Calculated properties

B4 Cr1 Mo1 (R3m) | r2SCAN | mass density: 6.27 g/cm3 | energy relative to competing phases: 16 meV per atom | cohesive energy Ec: 6.03 eV per atom | Fermi-level density of states: 0.35 per eV per atom